{"compound": "(-111) facet of monoclinic HfO2 with an added HF loading of 0.8 per nm² on the formerly bare surface", "system": "recoil ejection of Hf from the surface, kick along the outward normal to the Hf atom, which has 6 Hf-O and 1 Hf-F bonds to the surface and lies 1.71 Å below the highest atom, 1.31 nm² cell at 0 K, one trajectory after a recoil of 25.3 eV, the departing fragment being the kicked atoms with any ligands that hung on them, less any that have broken away", "method": "r2SCAN molecular dynamics", "height gained by the departing fragment at t = 10.3 fs [Å]": 0.53, "height gained by the departing fragment at t = 20.8 fs [Å]": 1.04, "height gained by the departing fragment at t = 32.8 fs [Å]": 1.56, "height gained by the departing fragment at t = 44.8 fs [Å]": 2.02, "height gained by the departing fragment at t = 61.3 fs [Å]": 2.53, "height gained by the departing fragment at t = 81.92 fs [Å]": 3.00}
{"compound": "fluorinated monoclinic ZrO2(001) surface with 7.5 bridging fluorine atoms per square nanometre", "system": "recoil ejection of Zr from the surface, kick along the outward normal to the Zr atom, which has 4 Zr-O and 2 Zr-F bonds to the surface and lies 1.14 Å below the highest atom, 1.07 nm² cell at 0 K, one trajectory after a recoil of 13.94 eV, the departing fragment being the kicked atoms with any ligands that hung on them, less any that have broken away", "method": "r2SCAN molecular dynamics", "height gained by the departing fragment at t = 9.81 fs [Å]": 0.52, "height gained by the departing fragment at t = 21.28 fs [Å]": 1.05, "height gained by the departing fragment at t = 34.53 fs [Å]": 1.58, "height gained by the departing fragment at t = 47.63 fs [Å]": 2.01, "height gained by the departing fragment at t = 68.25 fs [Å]": 2.55, "height gained by the departing fragment at t = 98.56 fs [Å]": 3.00}
{"compound": "F-covered AlN(0001), θ = 0.75 per top Al atom", "system": "recoil ejection of AlF from the surface, 13.7 eV recoil along the outward surface normal applied to AlF as a unit, bridging ligands included, 3 Al-N and 1 F-Al surface bonds, Al 1.81 Å beneath the topmost atom, 1.00 nm² supercell, T = 0 K, single MD trajectory, fragment taken as the kicked atoms with any ligands carried along, less any that detached", "method": "r2SCAN molecular dynamics", "height gained by the departing fragment at t = 7.24 fs [Å]": 0.54, "height gained by the departing fragment at t = 15.16 fs [Å]": 1.06, "height gained by the departing fragment at t = 24.25 fs [Å]": 1.55, "height gained by the departing fragment at t = 36.52 fs [Å]": 2.04, "height gained by the departing fragment at t = 54.69 fs [Å]": 2.52, "height gained by the departing fragment at t = 77.36 fs [Å]": 3.01}